Crystal	Symmetry	System	Method	Remark	ΔE_sub [eV]
ordered W0.5Mo0.5OS	P-6m2, #187	substitutional aluminum on the molybdenum site, (0001) biaxial strain ε_∥ = -1% (ordered-cell indexing), 1 of 4 sublattice sites	DFT-LDA	doubtful: it includes the strain energy of another functional's geometry	1.01